First-principles data

formula, space group, system, functional, remark, result, measured
HfZrN2, P-6m2, -, GGA-PBE, without LO-TO splitting, top zone-centre optical mode 631 cm^-1, -
(10-10) PbS surface, P63mc, t_film = 3.6 Å, GGA-PBE, -, electron affinity 3.41 eV, PbS (Fm-3m): electron affinity = 4.6 eV (300 K)
(100) RuRh5 surface, C2/m, t_film = 5.7 Å, GGA-PBE, doubtful: it includes the strain energy of another functional's geometry, surface energy γ 2.26 J m⁻², -
(11-20) BeCdZnSe3 surface, P3m1, t_film = 5.9 Å, r²SCAN, -, mean nearest-neighbor separation 2.336 Å; distance between the top and bottom atomic planes of the slab 4.737 Å; shortest interatomic distance d_min 2.155 Å, -